With DFT (PBE), we obtain for tetragonal BaAl₂TiO₆ in #123 a mean electron mass of 0.97 m_e.
Calculations on Ba2CaMoO6 in Fm-3m (-3% biaxial strain in the (001) plane) with DFT (PBE) yield a mean electron mass of 0.88 m_e.
Calculations on GeSiO4 in Cmmm with DFT (PBEsol) yield a mean electron mass of 0.32 m_e.
As measured, unstrained BaTiO3 (phase not stated) has an electron mass of 10 m_e (smallest effective mass, slightly oxygen-deficient). Calculations on cubic BTO (under biaxial strain of +0.75% in the (001) plane) with optB86b-vdW yield a mean electron mass of 0.59 m_e.
Calculations on Cd4ZnTe5 in Imm2 (-4.5% biaxial strain in the (001) plane) with optB88-vdW yield a mean electron mass of 0.05 m_e.
Calculations on B3N2P in Imm2 (+0.8% uniaxial strain along [100]) with GFN1-xTB (tight binding) yield a mean electron mass of 0.65 m_e.
Calculations on LaScAl2O6 in R32 with DFT (PBE) yield a mean electron mass of 2.10 m_e.
Calculations on cubic ordered Rb₀.₅K₀.₅CdF₃ in #225 with vdW-DF2 yield a mean electron mass of 0.43 m_e.